Simulation summary

formula	symmetry	system	functional	remark	result
Zr$_{2}$Co$_{12}$Si$_{7}$ (zirconium cobalt silicide)	P$\bar{6}$, hexagonal	antimony substituting for silicon (site 1 of 3), substituted fraction x = 1/14	AM05	doubtful	total magnetization of the cell 0.461 μ_B; maximum site-projected spin moment 0.040 μ_B
Cu (copper)	Fm$\bar{3}$m, cubic	substitutional beryllium atom, 6.25% Be doping	LDA	-	mean density of states in a window of roughly ±0.4 eV centred on E$_{F}$ 0.291 states/eV per atom